First-principles data

compound, space group, system, functional, remark, result
trigonal Ti3O (titanium oxide), #149, "(0001) surface plane, 3 Ti termination above 3 Ti", DFT (r2SCAN), -, work function 4.57 eV
Si, -, "Fe migration by the interstitial mechanism, diamond-cubic, charge 0, unpaired electrons: 2", DFT (r2SCAN), -, migration barrier (in all three dimensions) 0.74 eV
Dy3GaS6, Cmc21, "(110) surface, ending in S over Dy, S and S", DFT (r2SCAN), 4f levels left out, filled surface states above valence top 0.86 eV; tensile surface stress averaged over directions 0.4 N/m
MgO, Fm-3m, Ga on Mg's site next to N on O's site, hybrid DFT (HSE06), Ga_Mg–N_O(+4) may not be converged; shallow levels aren't counted, highest stable charge 4 e